Simulation summary

Crystal; Space group; System; Functional; Remark; Result
wurtzite GaN; -; B(Ga)-Be(Ga) associate, total spin moment of 1 μB in the 0 charge state and 0 μB in the -1 charge state; DD-r2SCAN; the pair isn't bound at some charges; "transition level above valence band (0/-1) 1.26 eV; transition level below conduction band (0/-1) 2.43 eV"
o-HfO2; Pca21; Sc(Hf) center, total spin moment of 2 μB in the +1 charge state and 1 μB in the 0 charge state; DD-r2SCAN; "the same atoms are lower as another defect; the host itself traps this carrier about as well"; "transition level above valence band (+1/0) 0.96 eV; transition level below conduction band (+1/0) 5.91 eV"
4H-SiC; P63mc; Cl(C)-P(C) associate, ground-state configuration in each charge state; HSE06; not checked against measurements; "transition level above valence band (0/-1) 3.05 eV; pressure coefficient of the transition level's height above the valence band (0/-1) 7 meV/GPa; pressure coefficient of the transition level's depth below the conduction band (0/-1) -4 meV/GPa"
α-quartz SiO2; -; Mg(Si)-P(Si) associate, total spin moment of 1 μB in the 0 charge state and 0 μB in the -1 charge state; HSE06; -; "transition level above valence band (0/-1) 2.21 eV; transition level below conduction band (0/-1) 5.61 eV"